DFT results

Task: estimate the PET-MAD-S 1.6 (machine-learned potential) result for AlCuPd₂ (space group I4/mmm).
Answer: lowest optical phonon at the zone centre (negative if imaginary) 121.0 cm⁻¹

Q: What does EAM (force field) give for FePd₄Pt₄ (space group I4/mmm)?
A: The lowest optical phonon at the zone centre (negative if imaginary) is 81.71 cm⁻¹.